Relaxed structures from a DFT study of the reaction TiCl4* → TiCl3* + Cl* on Al-terminated Al3Ti(110) precovered with 7.1 CH3 per nm²

They can include metastable forms and reference structures, such as a clean host or a free molecule. Learned potentials proposed many of the starting structures, and made any amorphous part.

A slab (Al66C10H30Ti18), relaxed in rev-vdW-DF2 with the first 48 atoms held:
124
Lattice="10.842 0 0 -2.7105 12.9145 0 0 0 25" pbc="T T F"
Al 1.355 2.152 6
Al 4.066 2.152 6
Al 6.776 2.152 6
Al 9.487 2.152 6
Al -1.355 6.457 6
Al 1.355 6.457 6
Al 4.066 6.457 6
Al 6.776 6.457 6
Al -1.355 10.762 6
Al 1.355 10.762 6
Al 4.066 10.762 6
Al 6.776 10.762 6
Al 0 0 7.355
Ti 2.711 0 7.355
Al 5.421 0 7.355
Ti 8.132 0 7.355
Ti 0 4.305 7.355
Al 2.71 4.305 7.355
Ti 5.421 4.305 7.355
Al 8.132 4.305 7.355
Al 0 8.61 7.355
Ti 2.711 8.61 7.355
Al 5.421 8.61 7.355
Ti 8.131 8.61 7.355
Al 1.355 2.152 8.71
Al 4.066 2.152 8.71
Al 6.776 2.152 8.71
Al 9.487 2.152 8.71
Al -1.355 6.457 8.71
Al 1.355 6.457 8.71
Al 4.066 6.457 8.71
Al 6.776 6.457 8.71
Al -1.355 10.762 8.71
Al 1.355 10.762 8.71
Al 4.066 10.762 8.71
Al 6.776 10.762 8.71
Ti 0 0 10.066
Al 2.711 0 10.066
Ti 5.421 0 10.066
Al 8.132 0 10.066
Al 0 4.305 10.066
Ti 2.71 4.305 10.066
Al 5.421 4.305 10.066
Ti 8.132 4.305 10.066
Ti 0 8.61 10.066
Al 2.711 8.61 10.066
Ti 5.421 8.61 10.066
Al 8.131 8.61 10.066
Al 6.766 2.146 11.341
Al 4.075 2.152 11.34
Al 6.777 6.482 11.305
Al 9.518 2.122 11.438
Al 4.072 6.447 11.446
Al 1.361 10.733 11.414
Al -1.359 10.783 11.434
Al 4.083 10.791 11.412
Al 6.787 10.783 11.447
Al 1.38 2.15 11.456
Al 1.327 6.422 11.462
Al 9.473 6.442 11.547
Ti 8.147 0.058 12.745
Ti 2.744 8.59 12.73
Ti 8.135 8.638 12.675
Ti 0.058 12.895 12.728
Ti -0.025 4.197 12.799
Al 8.07 4.19 12.777
Ti 5.452 4.307 12.754
Al 0.018 8.554 12.901
Al 5.428 8.646 12.88
Al 2.723 12.848 12.861
Al 0.028 0.047 12.975
Al 2.714 4.331 12.974
Al 6.96 6.472 13.859
Al 4.147 2.102 13.95
Al 6.753 2.126 13.961
Al 4.1 10.795 14.117
Al 1.472 6.57 14.207
Al 1.392 10.602 14.208
Al -1.336 10.899 14.25
Al 1.512 2.054 14.284
Al 4.214 6.535 14.26
Al 6.828 10.555 14.28
Al 9.493 2.076 14.446
H -0.748 5.192 14.431
C 9.864 4.189 14.906
Al 8.803 8.152 15.076
H 8.885 4.374 15.383
H -0.243 4.062 15.713
C 3.872 11.863 15.839
H 2.919 12.411 15.85
H 4.683 12.601 15.913
C 1.413 10.026 16.145
C 1.194 6.318 16.167
C 4.53 6.625 16.25
C -1.357 11.502 16.185
C 1.797 2.322 16.27
H 0.552 9.371 16.343
H 2.327 9.442 16.337
C 6.506 10.318 16.263
H -0.48 12.149 16.332
C 9.319 1.607 16.394
H 5.702 9.584 16.436
H -2.26 12.101 16.372
H 9.364 0.517 16.533
H 2.855 2.567 16.469
H 1.769 5.434 16.483
H 0.152 6.171 16.471
H 5.586 6.847 16.481
H 1.196 3.136 16.703
H 4.292 5.651 16.707
H 1.587 7.19 16.708
H 3.91 7.397 16.731
H 3.916 11.202 16.717
H 1.565 1.394 16.813
H 8.341 1.949 16.773
H 7.414 9.942 16.751
H 1.38 10.867 16.849
H 6.233 11.249 16.776
H -1.313 10.697 16.932
H 10.1 2.064 17.018
C 8.972 7.725 16.996
H 9.035 6.634 17.133
H 8.058 8.062 17.511
H -1.005 8.178 17.5
